GeBiSbTe₄, two-dimensional crystal / r²SCAN / theoretical band gap: 0.6 eV
Pb2AlNbO6 in P4/mmm / PBE / theoretical band gap: 0.9 eV